{"formula": "tetragonal La2Rh3ZnP4", "sg": "P-4m2", "case": "magnesium dopant on a zinc site, 1 in 4", "xc": "DFT-HSE06", "substitutional energy [eV]": -0.5}
{"formula": "hexagonal CoIn(10-11)", "sg": "P6/mmm", "case": "10.4 Å film", "xc": "r2SCAN+rVV10", "net magnetic moment μ [μ_B/atom]": 0.8}
{"formula": "cubic MgYHgTl", "sg": "F-43m", "case": "neutral vacancy on the magnesium sublattice, 32-atom cell", "xc": "DFT-HSE06", "calculated gap between the highest occupied and lowest unoccupied levels [eV]": 0.000}
{"formula": "trigonal SnPt2Se6", "sg": "P-31m", "case": "atomically thin sheet, 2 layers", "xc": "HSEsol", "ionization energy [eV]": 6.2}
{"formula": "trigonal As2Se3 (arsenic triselenide)", "sg": "P-3m1", "case": "atomically thin sheet, 2 layers", "xc": "PBEsol+D3(BJ)", "ionization energy [eV]": 5.0}
{"formula": "monoclinic Zr2Ta2WC5", "sg": "C2/m", "case": "neutral vacancy on the zirconium sublattice, 30-atom cell, from the pure elements", "xc": "r2SCAN+SOC", "remark": "doubtful: it includes the strain energy of another functional's geometry", "formation energy E_f [eV]": 5.4}
{"formula": "ScNbPd6", "sg": "P4/mmm", "case": "Ni substituting for Pd (next to 4 Nb and 8 Pd), 1 in 24", "xc": "DFT-HSE06", "substitutional energy [eV]": 0.6}
{"formula": "IrRhZnAl", "sg": "F-43m", "xc": "DFT-PBEsol", "density of states N(E) averaged over approximately EF ± 0.2 eV [states/eV per atom]": 0.257, "mean Fermi velocity ⟨vF⟩ [10⁵ m/s]": 8.880, "polycrystalline shear modulus in the Voigt-Reuss-Hill approximation [GPa]": 113.6, "Young's modulus E in the Hill approximation [GPa]": 292.2, "elastic stiffness coefficient c11 [GPa]": 350.7, "elastic stiffness coefficient c12 [GPa]": 166.2}